## TaNi3 (010) on Li2S (111)
r2SCAN+rVV10 with HSE06 band edges results
remark: this method failed a lab check: a barrier's change between two metals on one substrate
n-type Schottky barrier height: 1.15 eV
p-type Schottky barrier height: 3.17 eV

## TaRu (101) on KMgF3 (100)
r2SCAN+rVV10 with HSE06 band edges results
remark: this method failed a lab check: a barrier's change between two metals on one substrate
n-type Schottky barrier height: 3.51 eV
p-type Schottky barrier height: 6.29 eV

## Al (111) on V2O5 (001)
r2SCAN+rVV10 with HSE06 band edges results
remark: this method failed a lab check: a barrier's change between two metals on one substrate
n-type Schottky barrier height: 0.30 eV
p-type Schottky barrier height: 2.53 eV

## Cu3Au (111)/ML GeS
r2SCAN+rVV10 with HSE06 band edges results
remark: this method failed a lab check: a barrier's change between two contacts, against spectra
n-type Schottky barrier height: 1.013 eV
p-type Schottky barrier height: 1.386 eV

## Co2B contact on GaN (000-1)
r2SCAN with HSE06 band edges results
remark: this method failed its lab check
n-type Schottky barrier height: 0.66 eV
p-type Schottky barrier height: 2.49 eV

## Pt (001)/Ga2O3 (100) (β-gallia structure)
r2SCAN+rVV10 with HSE06 band edges results
n-type Schottky barrier height: 1.15 eV
lab value: Pt on Ga2O3 (β): Schottky barrier for electrons 1.2 eV (single crystal, n-type, unintentionally doped)

## Er contact on AlN (0001)
r2SCAN with HSE06 band edges results
remark: this method failed its lab check; 4f levels left out
n-type Schottky barrier height: 1.50 eV
p-type Schottky barrier height: 4.11 eV

## W (110)/BaWO4 (101) (scheelite type)
r2SCAN+rVV10 with HSE06 band edges results
n-type Schottky barrier height: 1.86 eV

## Fe on AlSb(110)
r2SCAN with HSE06 band edges results
remark: this method failed a lab check: a barrier's change between two contacts on one III–V crystal; this method failed a lab check: a barrier's change between two nitrides or other such compounds on Si or Ge
n-type Schottky barrier height: 0.98 eV
p-type Schottky barrier height: 0.59 eV

## PtGe contact on SiGe (001)
r2SCAN with HSE06 band edges results
n-type Schottky barrier height: 0.89 eV
p-type Schottky barrier height: 0.14 eV

## Mo3Si (110) on Lu2O3 (110)
r2SCAN+rVV10 with HSE06 band edges results
remark: this method failed a lab check: a barrier's change between two metals on one substrate
n-type Schottky barrier height: 1.63 eV
p-type Schottky barrier height: 4.09 eV

## K contact on CdS (0001)
r2SCAN with HSE06 band edges results
remark: this method failed a lab check: a barrier's change between two contacts on one III–V crystal; this method failed a lab check: a barrier's change between two nitrides or other such compounds on Si or Ge
n-type Schottky barrier height: -0.13 eV
p-type Schottky barrier height: 2.30 eV

## Mo3P contact on Ge (110)
r2SCAN with HSE06 band edges results
remark: this method failed its lab check
n-type Schottky barrier height: 0.67 eV
p-type Schottky barrier height: -0.01 eV

## Lu on Ga2AsP(110)
r2SCAN with HSE06 band edges results
remark: this method failed a lab check: a barrier's change between two contacts on one III–V crystal; this method failed a lab check: a barrier's change between two nitrides or other such compounds on Si or Ge
n-type Schottky barrier height: 1.13 eV
p-type Schottky barrier height: 0.68 eV

## In substituting for Si at the Ag(111)/Si(111) interface, 1.95×10¹⁴/cm²
r2SCAN results
remark: another sort of site lies lower; a lone dopant may differ; an idealized interface; this method failed its lab check
n-type Schottky barrier height: 0.59 eV
φB,p: 0.19 eV

## PdGe contact on Ge (110)
r2SCAN with HSE06 band edges results
n-type Schottky barrier height: 0.60 eV
p-type Schottky barrier height: 0.05 eV

## Cs (110) on AgCd2GaS4 (010)
r2SCAN+rVV10 with HSE06 band edges results
remark: this method failed a lab check: a barrier's change between two metals on one substrate
n-type Schottky barrier height: -0.35 eV
p-type Schottky barrier height: 2.57 eV

## amorphous MgO on InP
r2SCAN with hybrid band edges results
remark: a learned potential made the glass; this method failed its lab check
ΔEc (MgO relative to InP): 2.18 eV
ΔEv (barrier for holes): 2.151 eV

## Ta(110) on Al2O3(01−12) (corundum structure)
r2SCAN+rVV10 with HSE06 band edges results
n-type Schottky barrier height: 3.57 eV

## α-FeSi2 on Si(110), with segregated B
r2SCAN with HSE06 band edges results
remark: this method failed its lab check
n-type Schottky barrier height: 0.90 eV
p-type Schottky barrier height: 0.22 eV

## SrPd2 (100) on SrTiO3 (100)
r2SCAN+rVV10 with HSE06 band edges results
remark: this method failed a lab check: a barrier's change between two metals on one substrate
n-type Schottky barrier height: 0.11 eV
p-type Schottky barrier height: 3.23 eV

## ScSe (100) on Gd3NbO7 (010)
r2SCAN+rVV10 with HSE06 band edges results
remark: this method failed a lab check: a barrier's change between two metals on one substrate; 4f levels left out
n-type Schottky barrier height: 0.83 eV
p-type Schottky barrier height: 3.43 eV

## Cr3Si on GaP(001)
r2SCAN with HSE06 band edges results
remark: this method failed a lab check: a barrier's change between two contacts on one III–V crystal; this method failed a lab check: a barrier's change between two nitrides or other such compounds on Si or Ge
n-type Schottky barrier height: 1.17 eV
p-type Schottky barrier height: 1.06 eV

## amorphous Er0.7Si0.3O1.65–ML WS2 interface
r2SCAN with hybrid band edges results
remark: a learned potential made the glass; this method failed its lab check; 4f levels left out
ΔEc (Er0.7Si0.3O1.65 relative to WS2): 2.783 eV
ΔEv (barrier for holes): 1.609 eV

## LaGe contact on Cd2SeTe (110)
r2SCAN with HSE06 band edges results
remark: this method failed its lab check
n-type Schottky barrier height: -0.19 eV
p-type Schottky barrier height: 1.28 eV

## TiIr contact on InGaP2 (001)
r2SCAN with HSE06 band edges results
remark: this method failed its lab check
n-type Schottky barrier height: 0.70 eV
p-type Schottky barrier height: 1.03 eV

## WN (10-10) on triclinic HfZrO4 (110) [baddeleyite (110)]
r2SCAN+rVV10 with HSE06 band edges results
remark: this method failed a lab check: a barrier's change between two metals on one substrate
n-type Schottky barrier height: 1.88 eV
p-type Schottky barrier height: 3.49 eV

## RuGa on GaAs(001)
r2SCAN with HSE06 band edges results
remark: this method failed its lab check
n-type Schottky barrier height: 0.74 eV
p-type Schottky barrier height: 0.48 eV

## Sb-doped NiGe(101)/Ge(111) interface (Sb on Ge site), 1.79×10¹⁴/cm²
r2SCAN results
remark: an idealized interface; this method failed its lab check
n-type Schottky barrier height: 0.30 eV
φB,p: 0.06 eV

## PdGa5 contact on O-terminated diamond (111)
r2SCAN with HSE06 band edges results
remark: this method failed its lab check
n-type Schottky barrier height: 4.17 eV
p-type Schottky barrier height: 1.12 eV

## monolayer MoSi2N4 on Ti(11-20)
r2SCAN+rVV10 with HSE06 band edges results
remark: this method failed a lab check: a barrier's change between two contacts, against spectra
n-type Schottky barrier height: -0.055 eV
p-type Schottky barrier height: 2.432 eV

## RhTe contact on 6H-SiC (000-1)
r2SCAN with HSE06 band edges results
remark: this method failed its lab check
n-type Schottky barrier height: 1.59 eV
p-type Schottky barrier height: 1.32 eV